Simulation summary

the Σ3 (55-1)/(117)[1-10] asymmetric tilt grain boundary in diamond-cubic C was studied in HSE06 hybrid DFT (remark: not checked against measurements; may not be converged; the boundary was relaxed in a higher electronic state), where its interfacial work of separation equals 8.78 J/m^2. Within LAK on r²SCAN geometries, a Zn atom (bonded to 4 O; 3.68 Å from the defect) at an O vacancy holding one H (charge -1; as H on metal; the missing O was bonded to 2 In and 2 Ga; nearest metals Ga at 2.1 Å, In at 2.4 Å, Ga at 2.4 Å, In at 2.8 Å and In at 3.2 Å) in InGaZnO₄ (amorphous, quench rate = 270 K/ps) (remark: such values missed their lab check; a learned potential made the glass; it may ionize in a larger cell; metals trap two of the electrons, and in HSE06 such forms are almost never as stable as charge +1; includes a lasting rearrangement of the glass) is found to have a ⁶⁷Zn quadrupole coupling constant (C_Q) of 16.5 MHz. The reaction In* + NbF5(g) → [1 Nb in In's place, with 2 F adsorbed]* + InF3(g) at a top In atom (originally bonded to 5 O) on clean In₂O₃(111) surface of the bixbyite phase (1.78 nm² supercell) was studied in rev-vdW-DF2//r²SCAN+rVV10 (remark: not checked against measurements), where its calculated reaction energy of the conversion reaction equals 0.44 eV. The reaction IMe → C5H8N2* (in which its C bonds to the surface's N; IMe = 1,3-dimethylimidazol-2-ylidene) on clean TiN(100) surface (surface cell area 1.16 nm²) was studied in r²SCAN+rVV10 (remark: not checked against measurements), where its ΔE, separated reactants → adsorbed products equals -1.38 eV.